Computed values

- cadmium pyroniobate (Cd₂Nb₂O₇) (I4₁md, tetragonal), (112) surface plane: r²SCAN E_surf 1.10 J/m^2